Computed values

According to PBEsol ΔSCF on r2SCAN+rVV10 geometries, an O atom (bonded to C, and to Hf of the surface; accepting an H bond from O) of intact adsorbed acetylacetone (enol) on hydroxylated monoclinic HfO2(-111), with 2.3 terminal OH and 2.3 bridging OH per nm² (coverage 0.76 per nm²) (remark: its lab check passed, but had no case like this; at best metastable, as a reacted form is lower; a bond of the surface opens) has a binding energy E$_{b}$ of the oxygen 1s level with respect to the vacuum level of the surface without adsorbates (calibrated to one measured line) of 536.28 eV and an O 1s BE shift from the substrate signal of 0.93 eV.

At the PBE0-D3(BJ)//ωB97X-D3(BJ) level, the TiO⁺ + OH⁻ channel in the electron-impact ion-pair dissociation of gas-phase TiO(OH) (remark: not checked against measurements) shows a thermochemical reaction threshold ΔE(0 K) of 9.83 eV.

At the r2SCAN-D4//ωB97X-D3(BJ) level, the gas-phase dissociative electron attachment e⁻ + RuCpMe(CO)2 → RuMe(CO)2⁻ + Cp (remark: not checked against measurements) shows a thermochemical reaction threshold ΔE(0 K) of 2.08 eV.

At the a collision-limit estimate on PBE0-D3(BJ) level, the gas-phase reaction [Lu(NEtMe)3]2 → 2 Lu(NEtMe)3 (remark: not checked against measurements) shows a log10 of an upper bound on the high-pressure rate constant in s⁻¹ at 200 °C of -7.9, a log10 of an upper bound on the high-pressure rate constant in s⁻¹ at 300 °C of -3.0 and a log10 of an upper bound on the high-pressure rate constant in s⁻¹ at 400 °C of 0.4.

According to r2SCAN+rVV10//rev-vdW-DF2, Al(iPr-amd)(CH3) adsorbed on Al-terminated θ-CuAl2(001) (iPr-amd: N,N'-diisopropylacetamidinate) (remark: the same calculation in rev-vdW-DF2 missed its lab check) has an E$_{f}$ (vs. Al(s), CH$_{4}$(g), NH$_{3}$(g), H$_{2}$(g)) of 5.89 eV.

According to RPBE on rescaled PBEsol geometries, the Mn impurity on the (110) surface of Mo (#229) (unreconstructed vicinal (5 4 $\bar{1}$) surface, steps along [1$\bar{1}$1], terrace width 11.5 Å, one Mn per 8.1 Å of step length, Mn adatom attached to the step) has a Mn site moment, m(Mn) of 3.6 μB.

At the optB88-vdW//rev-vdW-DF2 level, C$_{6}$H$_{6}$* + O* → cyclo[CCHCHCHCHCH]* + OH* on the Rh(211) surface (remark: not checked against measurements) shows an energy change of the surface reaction, each species adsorbed on its own of 0.24 eV.

At the r2SCAN meta-GGA level, an In atom (neighbours O at 2.14, 2.15, 2.17, 2.19, 2.34 and 2.36 Å; nearest metal Zn at 2.93 Å) in amorphous In-Ga-Zn oxide (In:Ga:Zn = 1:2:1) (defect-free, quenched sample 2) (remark: not checked against measurements; a learned potential made the glass) shows a ΔE$_{B}$(In 1s, initial state) with respect to the pristine-film In average of 0.09 eV.

According to HSE06 on r2SCAN geometries, an O atom (neighbours Ga at 1.86 Å (which has 5 O), Zn at 2.08 Å (5 O), In at 2.25 Å (5 O); 3.36 Å from the defect) at an O vacancy holding one H (charge -1; as H on metal; the missing O was bonded to 3 In and 1 Ga; nearest metals Zn at 1.4 Å, In at 1.8 Å, In at 2.3 Å, Ga at 3.0 Å and Ga at 3.5 Å) in amorphous InGaZnO4 of low density (5.53 g/cm³) (remark: such values missed their lab check; a learned potential made the glass; metals trap two of the electrons, and in HSE06 such forms are almost never as stable as charge +1; includes a lasting rearrangement of the glass) has a ¹⁷O quadrupolar coupling constant C_Q of 5.28 MHz and an asymmetry parameter η of the electric field gradient tensor of 0.78.

According to ωB97M-V//ωB97X-D3(BJ), the gas-phase dissociation ZrMeCl⁺ → ZrCl + CH3⁺ (remark: not checked against measurements; a ground state's spin is unsure) has an energy change on dissociation at 0 K of 6.24 eV.

According to PBEsol + Boltzmann transport with a constant mean free path, Fe3C-type Pt$_{3}$Si (relaxed using the r2SCAN functional, c the shortest axis and b the longest) (remark: the same calculation in r2SCAN missed its lab check; a component's sign depends on the scattering that is assumed) has an initial slope dρ_H/dB of the ordinary Hall resistivity for B ∥ a at 295 K (negative if electron-like) of 4.50 ×10⁻¹⁰ m³/C, a normal Hall coefficient at 295 K (low field along b, negative for n-type conduction) of 1.02 ×10⁻¹⁰ m³/C, a 295 K low-field ordinary Hall coefficient (B along c, electrons negative, holes positive) of 10.7 ×10⁻¹⁰ m³/C and a low-field ordinary Hall constant at 295 K, averaged over field directions (positive if hole-like) of 5.39 ×10⁻¹⁰ m³/C.

According to r2SCAN meta-GGA, wurtzite Al0.75Sc0.25N with Zr on 12.5% of the cation sites and compensating vacancies on 4.17% of the cation sites (stress-free, one quasi-random Al28Sc12Zr6N48 cell, lowest unconstrained path found for polarization reversal in 48 formula units) (remark: not checked against measurements) has a polarization reversal barrier of 41.5 meV per formula unit.

At the r2SCAN meta-GGA level, the recoil ejection of F from the surface of rearranged form of amorphous SiO2 with F (kick along the outward normal to the F atom, which has 1 F-Si bond to the surface and is outermost, 1.45 nm² cell at 0 K) (remark: not checked against measurements; a learned potential made the glass) shows a single-point removal energy of neutral F with no geometry optimization of 7.08 eV.

According to r2SCAN meta-GGA, rock-salt HfN (Fm-3m) (remark: not checked against measurements) has a total Fermi surface area, summed over both spins of 46.4 Å⁻², an average carrier speed at the Fermi level of 11.7 ×10⁵ m/s and a density of states at the Fermi level of 0.297 states/(eV atom).

According to r2SCAN + transition-state theory with r2SCAN vibrations, a copper adatom on the (111) face of fcc copper (bulk-terminated surface) (remark: this method missed its lab check; the barrier is too low for transition-state theory) has a log10 D$_{defect}$ (cm²/s) at 300 °C of -4.0, a log10 of the surface diffusivity δD_s in cm³/s at 100 °C of -22.7, a log10 of the surface diffusivity δD_s in cm³/s at 300 °C of -18.3 and a log10 of the surface diffusivity δD_s in cm³/s at 400 °C of -17.1.

At the ωB97M-V//ωB97X-D3(BJ) level, the gas-phase dissociative electron attachment e⁻ + BCl3(NHMe2) → BCl2(NHMe2) + Cl⁻ (remark: not checked against measurements) shows a thermochemical reaction threshold ΔE(0 K) of 1.50 eV.

At the r2SCAN+rVV10 level, the reaction BH2* → BH* + H* (decomposition of an adsorbed fragment; the group's H moves to a surface Ge atom that is three or more bonds from its site, and its B atom bonds to a surface Ge atom that is bonded to its site) at the two atoms of one dimer (Ge-BH2 and Ge-H) on otherwise adsorbate-free Si(001)-(2×1) capped by one monolayer of Ge (2.36 nm² simulation cell) (remark: the surface rearranged as it relaxed) shows a ZPVE correction to the activation barrier of -0.12 eV and a ZPE(final state) − ZPE(initial state) of -0.05 eV.

At the r2SCAN meta-GGA level, P-3m1 Pt2Al3(01-12) with one adsorbed F atom per cell (151 Å² surface cell) shows a mean Al-F nearest-neighbour distance for bonds between added atoms and the substrate of 1.85 Å.

According to B2GP-PLYP-D3(BJ)//ωB97X-D3(BJ), the gas-phase dissociative ionization e⁻ + CoCl2(py) → CoCl2 + pyridine⁺ + 2 e⁻ (py: pyridine) (remark: not checked against measurements) has a thermochemical reaction threshold ΔE(0 K) of 10.51 eV.

According to scalar-relativistic LDA, the Sr–Pt pair (neutral atoms, isolated) (lowest-energy electronic solution found, classical scattering integral over the repulsive part of the pair potential, energy as E$_{CM}$) (remark: not checked against measurements) has a momentum-transfer cross section at 100 eV of 4.93 Å², a momentum-transfer cross section at 300 eV of 3.29 Å², a momentum-transfer cross section at 1000 eV of 1.93 Å² and a momentum-transfer cross section at 3000 eV of 1.06 Å².

According to LC-ωPBE-D3(BJ)/SMD//B3LYP-D4, Si-N cleavage in SiH$_{2}$(NH$_{2}$)-NHSiH$_{3}$ (cluster model of H-rich nitride or polysilazane, water as reactant and solvent, assisted by H$_{3}$PO$_{4}$) (1 M etchant, 3 more waters treated explicitly, associative channel) (remark: this method missed its lab check; the change with temperature is unreliable; probably overstates the barrier, as another protonated group would leave first; ωB97M-V's Si-N barriers are far below those from measured etch rates) has a lg(k/s⁻¹) per bond from Eyring theory at 80 °C and c(etchant) = 1 mol/L of 7.4 and a lg(k/s⁻¹) per bond from Eyring theory at 160 °C and c(etchant) = 1 mol/L of 8.5.

According to r2SCAN+rVV10, a free-standing (110) film of 8 cation layers cut from monoclinic (P21/c) Hf0.5Zr0.5O2 (Hf and Zr in alternate planes, with 3 × (O replaced by 2 F) on each face per 38 Å² cell) (remark: not checked against measurements; the k-mesh can miss a band edge) has an E$_{vac}$ − E$_{VBM}$ at the surface with the higher E$_{vac}$ of 9.95 eV, an ionisation potential referenced to the lower of the two faces' vacuum levels of 9.78 eV, an electron affinity χ on the side with the higher vacuum level of 5.43 eV, an electron affinity (EA) on the lower-vacuum-level side of 5.26 eV and a calculated energy band gap (counting any surface states) of 4.52 eV.

At the PBEsol on r2SCAN+rVV10 geometries level, a (001) superlattice of perovskite SrTiO3 and CaZrO3 (1 and 1 cation planes in turn, stress-free, space group Pc, pseudocubic axes a ≤ b) (remark: this method missed its lab check) shows an electronic dielectric constant along a of 5.12, a high-frequency dielectric constant along b of 5.12 and an electronic (ion-clamped) permittivity along c of 5.19.

According to r2SCAN+rVV10, the reaction N-H* + SiMe3(NMe2) → N-SiMe3* + HNMe2 (SiMe3(NMe2) = (dimethylamino)trimethylsilane) on AlN(0001) with a mixed 3:1 NH$_{2}$:NH$_{3}$ termination, one group on every top Al atom (1.00 nm² periodic slab model) (remark: the polar slab has an unscreened field) has a d$_{TS}$(H–N) of the bond formed in the reaction of 1.03 Å, a d$_{TS}$(Si–N) of the bond formed in the reaction of 2.18 Å, a d$_{TS}$(N–H) of the bond cleaved in the reaction of 2.61 Å, a d$_{TS}$(Si–N) of the bond cleaved in the reaction of 2.12 Å, a lower limit of the transition-state imaginary frequency of 132 cm^-1 and a ΔE$_{ZPE}$ of the transition state with respect to the isolated reactants of 0.14 eV.